Simulation summary

[HSE] monoclinic HfO2 (P21/c), Ba on Hf's site next to F on O's site, charge 0, spin 1/2, on the O site with 3 Hf at a mean 2.08 Å, about C1 symmetry, nucleus: Hf with 7 O at 2.00 to 2.76 Å, 2.76 Å from the atom with the most spin (remark: this charge is never the stable one): net unpaired spin inside the atomic Voronoi polyhedron = -0.011 electrons, PAW-sphere p spin population of the atom = -0.001 electrons, N_d↑ − N_d↓ in the atom's PAW sphere = -0.009 electrons
[r2SCAN ΔSCF on r2SCAN+rVV10 geometries] α-cristobalite SiO2(101) with 4.9 single silanols per nm², Cu atom (in C5H12CuNO; bonded to O and N, and to 2 O of the surface) of the adsorbed product of the step O-H* + Cu(dmap)2 → O-Cu(dmap)* + Hdmap (dmap = 1-dimethylamino-2-propoxo), coverage 0.61 per nm² (remark: its lab check passed, but had no case like this; its calibration, in a metal, may not carry over; the product may have lower forms; about the mean of a spin-split line; less sure for a transition metal in a compound): Cu 2p3/2 binding energy (referenced to the vacuum level of the adsorbate-free surface, calibrated to one measured line) = 939.79 eV